crystal; system; method; remark; result
O vacancy with added S near the interface of amorphous Al2O3 on β-Ga2O3(-201); in the amorphous Al2O3, 1.1 Å away from interface 1; DFT (r2SCAN); "one site in one model; the glass itself may hold the carrier; the passivant doesn't stay bonded at the defect; includes a wider rearrangement of the stack; its depth differs with its charge; the same calculation in HSE06 missed its lab check"; (+6/+4) charge transition level above the VBM of β-Ga2O3 0.87 eV
near-interface O vacancy complexed with 2 H atoms at a-SiO2/β-Ga2O3(-201); 1.0 Å from interface 1 on the β-Ga2O3 side; HISS; "one site in one model; includes a wider rearrangement of the stack; its depth differs with its charge; the same calculation in HSE06 missed its lab check"; (+2/0) charge transition level above the VBM of β-Ga2O3 3.94 eV